hexagonal strontium aluminate (#182)
functional: HSE06 hybrid DFT
theoretical density: 3.480 g/cc
⟨dNN⟩: 1.883 Å
lattice parameter along the a axis: 5.107 Å
unit cell dimension c: 8.685 Å
mean bond length between the Sr site and its 9 nearest neighbours: 2.833 Å
measured: a = 5.13, c = 8.44 Å

Mo₅RuAgAl (#25)
functional: DFT (PBEsol)
theoretical density: 9.909 g/cc
⟨dNN⟩: 2.485 Å
lattice parameter along the a axis: 4.904 Å
cell parameter along the b axis: 4.937 Å
unit cell dimension c: 4.954 Å
mean bond length between the Ag site and its 12 nearest neighbours: 2.771 Å